Relaxed structures from a DFT study of Ag on Zn's site in MgZnO2 (Pmc21)

They can include metastable forms and reference structures, such as a clean host or a free molecule. Learned potentials proposed many of the starting structures, and made any amorphous part.

A periodic cell (AgMg40O80Zn39, atomic moments summing to 0.9 μB), relaxed in r2SCAN:
160
Lattice="13.0582 0 0 6.5291 5.614 -10.3053 6.5291 11.228 5.1527" pbc="T T T"
Mg 6.503 4.539 -7.76
Mg 9.878 10.348 -7.76
Mg 9.792 4.646 -7.723
Mg 16.318 4.644 -7.728
Mg 13.05 4.66 -7.727
Zn 11.421 7.487 -7.718
Zn 14.683 7.486 -7.733
Zn 17.91 7.469 -7.745
Mg 13.088 10.275 -7.736
Mg 16.345 10.268 -7.728
Mg 19.586 10.333 -7.742
Ag 7.955 7.59 -7.599
O 6.328 6.338 -7.083
O 9.907 6.467 -7.067
O 13.07 6.534 -7.13
O 16.297 6.52 -7.127
O 11.457 9.381 -7.142
O 14.713 9.368 -7.144
O 17.988 9.354 -7.149
O 21.288 9.633 -7.095
O 13.075 12.146 -7.13
O 16.333 12.139 -7.126
O 19.579 12.188 -7.123
O 22.889 12.2 -7.128
Zn 4.887 3.727 -5.154
Zn 11.415 3.748 -5.162
Zn 14.682 3.748 -5.154
Mg 13.051 6.575 -5.162
Mg 16.313 6.566 -5.157
Zn 11.432 9.36 -5.152
Zn 14.695 9.357 -5.151
Zn 17.966 9.353 -5.151
Mg 13.066 12.181 -5.157
Mg 16.329 12.181 -5.153
Mg 19.589 12.195 -5.152
Mg 22.859 12.189 -5.157
Zn 14.694 14.967 -5.16
Zn 24.472 14.966 -5.166
Zn 8.16 3.734 -5.15
Mg 6.497 6.515 -5.118
Mg 9.805 6.557 -5.135
Zn 8.181 9.396 -5.127
Zn 17.947 14.976 -5.147
Zn 21.213 14.974 -5.149
O 13.047 4.703 -4.559
O 16.323 4.696 -4.557
O 8.139 7.479 -4.604
O 11.428 7.485 -4.551
O 14.686 7.476 -4.568
O 17.946 7.472 -4.566
O 16.333 10.306 -4.556
O 11.436 13.086 -4.568
O 14.697 13.084 -4.566
O 17.955 13.091 -4.563
O 21.226 13.089 -4.562
O 13.053 15.908 -4.569
O 22.852 15.923 -4.55
O 6.523 4.656 -4.523
O 9.784 4.683 -4.531
O 9.817 10.322 -4.528
O 13.068 10.311 -4.55
O 19.587 10.318 -4.545
O 16.313 15.925 -4.547
O 19.583 15.926 -4.548
Zn 4.894 1.863 -2.562
Zn 8.162 1.864 -2.572
Zn 11.426 1.875 -2.585
Zn 14.69 1.877 -2.558
Mg 6.53 4.636 -2.56
Mg 9.793 4.649 -2.568
Mg 13.053 4.666 -2.589
Mg 16.327 4.662 -2.585
Zn 8.156 7.478 -2.592
Zn 11.424 7.49 -2.571
Zn 14.685 7.483 -2.582
Zn 17.951 7.485 -2.579
Mg 9.798 10.265 -2.562
Mg 13.063 10.262 -2.578
Mg 16.328 10.263 -2.582
Mg 19.592 10.271 -2.572
Zn 11.413 13.049 -2.58
Zn 14.7 13.069 -2.574
Zn 17.965 13.084 -2.571
Zn 21.224 13.095 -2.569
O 4.891 3.749 -1.986
O 8.166 3.744 -1.978
O 11.431 3.754 -1.987
O 14.689 3.772 -2.008
O 6.529 6.523 -1.991
O 9.786 6.53 -1.985
O 13.055 6.535 -1.976
O 16.321 6.535 -1.984
O 8.164 9.352 -1.997
O 11.431 9.368 -1.978
O 14.696 9.363 -1.99
O 17.961 9.364 -1.994
O 9.782 12.127 -1.958
O 13.061 12.13 -1.971
O 16.331 12.129 -1.975
O 19.596 12.137 -1.969
O 11.393 14.918 -1.988
O 14.691 14.95 -1.987
O 17.957 14.96 -1.994
O 21.21 14.977 -1.99
Mg 9.782 0.95 -0.007
Mg 13.027 0.937 -0.024
Mg 3.25 0.965 0.029
Mg 6.521 0.958 0.007
Zn 4.904 3.746 0.001
Zn 8.173 3.744 0.006
Zn 11.437 3.747 0
Zn 14.693 3.781 -0.021
Mg 6.537 6.572 -0.014
Mg 9.797 6.57 -0.008
Mg 13.061 6.587 -0.008
Mg 16.328 6.59 -0.014
Zn 8.17 9.356 -0.001
Zn 11.431 9.364 0.01
Zn 14.697 9.364 0.001
Zn 17.963 9.365 -0.004
Mg 9.789 12.184 0.011
Mg 13.058 12.179 0.003
Mg 16.326 12.181 -0.003
Mg 19.592 12.189 0.003
O 1.584 1.895 0.483
O 4.892 1.87 0.591
O 8.159 1.862 0.585
O 11.412 1.861 0.581
O 3.277 4.717 0.581
O 6.539 4.702 0.597
O 9.804 4.7 0.604
O 13.058 4.717 0.598
O 8.168 7.473 0.582
O 11.424 7.478 0.585
O 14.695 7.481 0.588
O 17.968 7.48 0.574
O 9.795 10.31 0.608
O 13.064 10.308 0.61
O 16.331 10.309 0.6
O 19.597 10.311 0.592
O 11.425 13.075 0.6
O 14.693 13.077 0.59
O 17.955 13.091 0.581
O 21.22 13.095 0.598
Zn 4.933 7.505 2.566
Zn 8.178 7.48 2.574
Zn 11.417 7.504 2.575
Zn 14.703 7.493 2.582
Mg 6.539 10.274 2.563
Mg 9.793 10.284 2.582
Mg 13.06 10.275 2.582
Mg 16.327 10.275 2.571
O 8.166 9.363 3.156
O 11.421 9.38 3.167
O 14.695 9.377 3.167
O 17.965 9.381 3.153
O 9.789 12.149 3.199
O 13.058 12.145 3.187
O 16.326 12.145 3.176
O 19.579 12.141 3.16

A periodic cell (AgMg16O32Zn15, charge +1, net moment 2 μB), relaxed in HSE06:
64
Lattice="-6.5291 5.614 5.1527 -6.5291 5.614 -5.1527 -6.5291 -5.614 5.1527" pbc="T T T"
Mg -6.533 4.565 -2.61
Mg -9.791 4.668 -2.571
O -8.178 3.745 -1.985
O -4.898 3.73 -1.986
O -9.79 6.539 -1.971
Mg -9.765 0.92 -0.021
Mg -6.535 0.964 0.002
Mg -3.262 0.964 0.002
Zn -8.163 3.741 -0.003
Zn -4.899 3.731 0
Zn -11.428 3.819 -0.017
Mg -9.792 6.583 0.001
Zn -11.428 9.339 -0.01
O -11.427 1.875 0.581
O -8.179 1.86 0.592
O -4.899 1.853 0.589
O -13.067 4.706 0.59
O -9.79 4.705 0.59
O -6.53 4.67 0.618
O -11.428 7.469 0.596
O -13.061 10.293 0.585
Mg -9.79 -1.053 2.542
Mg -6.535 -0.948 2.583
Zn -14.729 1.885 2.559
Zn -8.126 1.881 2.56
Zn -4.898 1.862 2.567
Mg -16.333 4.641 2.588
Mg -6.525 4.639 2.587
Mg -13.106 4.735 2.555
Mg -9.755 4.734 2.556
Zn -14.714 7.492 2.57
Zn -11.428 7.46 2.582
Ag -11.418 1.93 2.702
O -8.146 -1.874 3.168
O -4.898 -1.868 3.16
O -13.127 0.82 3.195
O -9.722 0.809 3.196
O -6.534 0.924 3.181
O -14.681 3.746 3.159
O -8.178 3.745 3.158
O -4.899 3.732 3.165
O -11.432 3.985 3.181
O -16.345 6.53 3.163
O -13.089 6.577 3.186
O -9.768 6.576 3.186
Mg -6.56 -4.693 5.131
Zn -8.164 -1.873 5.149
Zn -14.674 3.742 5.146
Zn -8.181 3.742 5.145
Mg -13.071 0.919 5.209
Mg -9.782 0.917 5.208
Mg -6.534 0.97 5.153
Zn -11.429 3.812 5.175
O -8.147 -3.755 5.745
O -14.682 1.862 5.734
O -11.426 1.878 5.663
O -8.172 1.863 5.735
O -16.324 4.678 5.736
O -9.797 -0.946 5.772
O -13.071 4.709 5.769
O -9.786 4.708 5.767
Zn -14.67 1.875 7.722
Zn -11.427 1.877 7.699
O -13.038 0.914 8.315

A periodic cell (AgMg16O32Zn15, net moment 1 μB), relaxed in HSE06:
64
Lattice="-6.5291 5.614 5.1527 -6.5291 5.614 -5.1527 -6.5291 -5.614 5.1527" pbc="T T T"
Mg -6.554 4.634 -2.572
O -8.191 3.732 -1.987
O -4.907 3.741 -1.992
O -9.826 6.538 -1.972
Mg -13.063 0.945 0.008
Mg -9.753 0.93 -0.02
Mg -6.526 0.956 -0.007
Mg -3.26 0.96 0.005
Zn -8.16 3.749 -0.005
Zn -4.906 3.743 -0.007
Zn -11.424 3.804 -0.023
Mg -9.791 6.585 -0.006
Zn -11.435 9.349 0.005
O -11.388 1.888 0.515
O -8.155 1.865 0.582
O -4.897 1.86 0.577
O -13.069 4.706 0.583
O -9.789 4.711 0.595
O -6.531 4.676 0.63
O -11.427 7.472 0.599
O -13.064 10.304 0.6
Mg -9.779 -1.035 2.554
Mg -6.537 -0.948 2.583
Mg -3.267 -0.94 2.579
Zn -14.71 1.862 2.583
Ag -11.34 1.916 2.623
Zn -8.118 1.87 2.563
Zn -4.898 1.873 2.562
Mg -6.534 4.649 2.593
Mg -13.12 4.713 2.553
Mg -9.782 4.707 2.566
Zn -14.713 7.49 2.565
Zn -11.433 7.468 2.585
O -4.9 -1.865 3.147
O -8.14 -1.892 3.171
O -13.223 0.822 3.244
O -9.62 0.778 3.198
O -6.504 0.92 3.18
O -8.179 3.75 3.164
O -4.911 3.743 3.175
O -14.708 3.754 3.16
O -11.466 3.987 3.192
O -16.337 6.523 3.161
O -13.089 6.567 3.177
O -9.779 6.562 3.188
Mg -6.529 0.968 5.144
Zn -14.68 3.736 5.143
Zn -8.17 -1.875 5.151
Mg -13.08 0.932 5.169
Mg -9.774 0.919 5.164
Zn -8.177 3.746 5.153
Zn -11.438 3.778 5.159
O -8.153 -3.753 5.742
O -11.419 1.865 5.691
O -8.164 1.864 5.735
O -16.324 4.68 5.739
O -9.802 -0.942 5.771
O -14.694 1.868 5.759
O -13.075 4.705 5.769
O -9.794 4.703 5.762
Mg -9.816 -0.97 7.737
Zn -14.671 1.858 7.736
Zn -11.425 1.871 7.709
O -13.039 0.911 8.337

A periodic cell (AgMg16O32Zn15, charge -1), relaxed in HSE06:
64
Lattice="-6.5291 5.614 5.1527 -6.5291 5.614 -5.1527 -6.5291 -5.614 5.1527" pbc="T T T"
Mg -6.55 4.633 -2.579
Mg -9.782 4.681 -2.565
O -8.183 3.726 -1.98
O -4.899 3.741 -1.997
O -9.832 6.55 -1.975
Mg -9.783 0.951 -0.032
Mg -6.529 0.951 -0.011
Mg -3.268 0.952 -0.013
Zn -8.164 3.747 -0.002
Zn -4.899 3.744 -0.012
Zn -11.428 3.771 -0.022
Mg -9.791 6.587 -0.012
Zn -11.428 9.361 0.013
O -11.428 1.873 0.268
O -8.157 1.861 0.581
O -4.899 1.858 0.571
O -13.068 4.718 0.593
O -9.789 4.719 0.596
O -6.525 4.671 0.62
O -11.428 7.476 0.596
O -13.066 10.306 0.594
Mg -9.776 -0.984 2.575
Mg -6.545 -0.933 2.586
Zn -14.701 1.866 2.574
Ag -11.415 1.852 2.56
Zn -8.152 1.866 2.574
Zn -4.897 1.88 2.559
Mg -6.53 4.634 2.577
Mg -13.065 4.681 2.572
Mg -9.793 4.68 2.575
Zn -14.706 7.484 2.573
Zn -11.429 7.463 2.584
O -4.899 -1.817 3.126
O -16.308 6.497 3.142
O -8.142 -1.892 3.171
O -6.492 0.935 3.178
O -14.689 3.755 3.163
O -8.166 3.755 3.163
O -4.899 3.753 3.179
O -13.082 6.558 3.174
O -9.775 6.558 3.172
O -13.29 0.781 3.275
O -9.556 0.774 3.281
O -11.43 4.011 3.272
Mg -6.545 -4.664 5.123
Zn -8.166 -1.867 5.149
Mg -6.537 0.973 5.141
Zn -14.679 3.743 5.149
Zn -8.179 3.744 5.149
Mg -13.064 0.946 5.177
Mg -9.79 0.946 5.182
Zn -11.427 3.748 5.185
O -8.17 -3.753 5.733
O -16.32 4.693 5.747
O -9.803 -0.943 5.776
O -14.699 1.873 5.75
O -11.428 1.859 5.783
O -8.155 1.875 5.753
O -13.084 4.713 5.779
O -9.773 4.714 5.781
Mg -9.797 -0.98 7.732
Zn -14.677 1.867 7.724
Zn -11.429 1.881 7.801
O -13.077 0.882 8.296

A periodic cell (AgMg16O32Zn15, charge +1, net moment 2 μB), relaxed in DD-RSH-CAM with forces of up to 0.18 eV/Å left:
64
Lattice="-6.5291 5.614 5.1527 -6.5291 5.614 -5.1527 -6.5291 -5.614 5.1527" pbc="T T T"
Mg -6.527 4.566 -2.616
Mg -9.785 4.675 -2.566
O -4.898 3.732 -1.994
O -8.17 3.754 -1.989
O -9.791 6.538 -1.961
Mg -9.739 0.891 -0.031
Mg -6.532 0.958 0.001
Mg -3.265 0.958 0.001
Zn -8.164 3.746 -0.003
Zn -4.899 3.73 -0.004
Zn -11.428 3.836 -0.013
Mg -9.787 6.577 0.004
Zn -11.428 9.333 -0.016
O -11.427 1.836 0.527
O -4.898 1.85 0.586
O -8.176 1.857 0.586
O -13.065 4.705 0.602
O -9.791 4.705 0.603
O -6.527 4.675 0.617
O -11.428 7.458 0.588
O -13.065 10.282 0.586
Mg -9.797 -1.049 2.537
Mg -6.541 -0.94 2.587
Zn -14.752 1.9 2.55
Zn -8.106 1.895 2.552
Zn -4.898 1.86 2.571
Mg -6.525 4.65 2.581
Mg -13.094 4.734 2.569
Mg -9.766 4.733 2.569
Zn -14.708 7.495 2.571
Zn -11.428 7.457 2.58
Ag -11.417 1.922 2.681
O -8.155 -1.864 3.163
O -4.898 -1.855 3.165
O -13.123 0.822 3.195
O -9.731 0.815 3.193
O -6.532 0.923 3.191
O -4.899 3.741 3.155
O -14.686 3.757 3.156
O -8.173 3.755 3.156
O -11.432 4.003 3.203
O -16.34 6.53 3.166
O -13.088 6.575 3.19
O -9.769 6.574 3.19
Mg -6.586 -4.722 5.121
Zn -8.163 -1.868 5.149
Zn -14.665 3.736 5.147
Zn -8.19 3.736 5.147
Mg -13.059 0.921 5.219
Mg -9.793 0.918 5.214
Mg -6.539 0.963 5.156
Zn -11.429 3.813 5.176
O -8.149 -3.758 5.738
O -14.675 1.853 5.731
O -11.426 1.876 5.683
O -8.18 1.853 5.731
O -16.319 4.666 5.737
O -9.799 -0.94 5.77
O -13.071 4.715 5.78
O -9.786 4.714 5.779
Mg -9.804 -0.962 7.733
Zn -14.677 1.878 7.724
Zn -11.427 1.882 7.71
O -13.044 0.915 8.317

A periodic cell (AgMg16O32Zn15, net moment 1 μB), relaxed in DD-RSH-CAM with forces of up to 0.14 eV/Å left:
64
Lattice="-6.5291 5.614 5.1527 -6.5291 5.614 -5.1527 -6.5291 -5.614 5.1527" pbc="T T T"
Mg -6.557 4.636 -2.576
Mg -9.795 4.677 -2.573
O -8.191 3.734 -1.988
O -4.905 3.751 -1.995
O -9.828 6.535 -1.965
Mg -9.754 0.921 -0.018
Mg -6.529 0.952 -0.005
Mg -3.265 0.955 0.003
Zn -8.161 3.747 -0.002
Zn -4.902 3.745 -0.005
Zn -11.426 3.806 -0.021
Mg -9.793 6.577 -0.003
Zn -11.432 9.35 0.006
O -11.403 1.871 0.524
O -8.159 1.859 0.581
O -4.9 1.857 0.576
O -13.067 4.706 0.593
O -9.792 4.708 0.601
O -6.531 4.678 0.627
O -11.427 7.469 0.595
O -13.066 10.301 0.601
Mg -9.776 -1.012 2.561
Mg -6.534 -0.943 2.583
Zn -14.72 1.862 2.582
Ag -11.369 1.9 2.587
Zn -8.115 1.869 2.57
Zn -4.898 1.873 2.567
Mg -13.103 4.713 2.562
Mg -9.779 4.713 2.57
Mg -6.528 4.659 2.586
Zn -14.708 7.486 2.571
Zn -11.43 7.474 2.586
O -4.898 -1.864 3.148
O -8.14 -1.882 3.169
O -13.232 0.817 3.234
O -9.622 0.794 3.204
O -6.501 0.917 3.188
O -14.703 3.76 3.159
O -8.169 3.759 3.16
O -4.906 3.752 3.17
O -11.45 3.981 3.188
O -16.338 6.526 3.171
O -13.082 6.563 3.184
O -9.777 6.562 3.191
Mg -6.528 0.962 5.148
Zn -14.679 3.736 5.147
Mg -6.552 -4.685 5.152
Zn -8.168 -1.874 5.152
Mg -13.082 0.926 5.156
Mg -9.771 0.919 5.158
Zn -8.178 3.741 5.153
Zn -11.435 3.782 5.158
O -8.158 -3.758 5.736
O -11.421 1.86 5.68
O -8.162 1.857 5.738
O -16.322 4.682 5.747
O -9.798 -0.936 5.774
O -14.694 1.861 5.751
O -13.072 4.707 5.774
O -9.792 4.706 5.769
Mg -9.81 -0.96 7.736
Zn -14.675 1.866 7.732
Zn -11.427 1.869 7.701
O -13.043 0.914 8.338

A periodic cell (AgMg16O32Zn15, charge -1), relaxed in DD-RSH-CAM:
64
Lattice="-6.5291 5.614 5.1527 -6.5291 5.614 -5.1527 -6.5291 -5.614 5.1527" pbc="T T T"
Mg -6.557 4.641 -2.574
Mg -9.784 4.687 -2.566
O -8.187 3.727 -1.985
O -4.899 3.75 -2.003
O -9.835 6.548 -1.967
Mg -9.785 0.943 -0.041
Mg -6.53 0.945 -0.009
Mg -3.267 0.946 -0.01
Zn -8.167 3.745 -0.002
Zn -4.898 3.745 -0.012
Zn -11.427 3.767 -0.032
Mg -9.793 6.575 -0.009
Zn -11.428 9.364 0.012
O -11.428 1.865 0.249
O -8.161 1.855 0.578
O -4.899 1.854 0.568
O -13.064 4.712 0.602
O -9.792 4.713 0.605
O -6.527 4.666 0.626
O -11.428 7.474 0.591
O -13.066 10.307 0.601
Mg -9.769 -0.974 2.58
Mg -6.543 -0.927 2.585
Zn -14.705 1.859 2.578
Ag -11.418 1.862 2.559
Zn -8.148 1.858 2.579
Zn -4.897 1.879 2.561
Mg -16.324 4.641 2.579
Mg -6.531 4.641 2.577
Mg -13.063 4.697 2.579
Mg -9.794 4.697 2.582
Zn -14.706 7.484 2.571
Zn -11.429 7.467 2.584
O -4.899 -1.815 3.116
O -16.306 6.498 3.14
O -8.138 -1.89 3.166
O -6.488 0.934 3.186
O -14.687 3.757 3.158
O -8.168 3.756 3.158
O -4.899 3.757 3.174
O -13.083 6.567 3.182
O -9.774 6.568 3.18
O -13.291 0.78 3.282
O -9.557 0.775 3.287
O -11.429 4.027 3.268
Mg -6.541 -4.671 5.114
Zn -8.162 -1.868 5.149
Mg -6.535 0.961 5.144
Zn -14.681 3.744 5.149
Zn -8.177 3.745 5.15
Mg -13.071 0.934 5.178
Mg -9.783 0.934 5.182
Zn -11.427 3.757 5.182
O -8.165 -3.759 5.73
O -14.703 1.87 5.746
O -8.152 1.871 5.749
O -9.801 -0.948 5.781
O -11.428 1.855 5.768
O -16.32 4.694 5.755
O -13.086 4.712 5.783
O -9.771 4.714 5.785
Zn -14.678 1.867 7.722
Zn -11.429 1.878 7.795
O -13.079 0.883 8.294
